Simulation summary

BEEF-vdW predicts that Ti6AlSn (space group P-6m2, no. 187) ((1,1) superlattice) has a mean density of states in a window of roughly ±0.4 eV centred on E_F of 1.155 states/eV per atom. EAM (force field) predicts that CoNiFe2 (space group Imm2, no. 44) has a B_0 of 147 GPa. WC predicts that CaCo2Ga2 (space group Fddd, no. 70) has a mean density of states in a window of roughly ±0.4 eV centred on E_F of 0.712 states/eV per atom. DFT (PBEsol) gives ordered Cd0.5Hg0.5Se (space group P-4m2, no. 115) ((1,1) superlattice) an average volume per atom of 28.6 Å³ per atom.